{"formula": "GaAs(100)-(2×2), ending in As dimers with one H each", "case": "etch step *Ga + *AsH + HF(g) + NH3(g) → *Ga-F + *AsH-H + NH3(g) (HF splitting its H-F bond over Ga and AsH, with NH3 as the proton's relay), 1.28 nm² cell", "xc": "HSE06-D3(BJ)//r2SCAN+rVV10", "remark": "not checked against measurements", "co-adsorption energy of both molecules before reaction (negative if bound) [eV]": -1.05, "net reaction energy including product desorption, relative to the separated reactants [eV]": 0.08, "reaction energy before product desorption, relative to the separated reactants [eV]": -0.19, "reaction energy of the product desorption step [eV]": 0.27}